Computed values

hybrid DFT (HSE06) predicts that a copper interstitial defect (Cu_i) in gallium antimonide (most stable configuration on the diffusion path) (remark: a rival form or path lies close; not checked against measurements) has a lowest principal value of the defect elastic dipole, q = +1, Fermi energy at the valence-band maximum (expansion positive) of 3.8 eV, an intermediate principal value of the elastic dipole tensor (positive = expansive) for charge state +1, Fermi level at the VBM of 3.8 eV and a maximum principal elastic dipole, charge +1, E_F − E_VBM = 0 (positive for expansion) of 4.7 eV.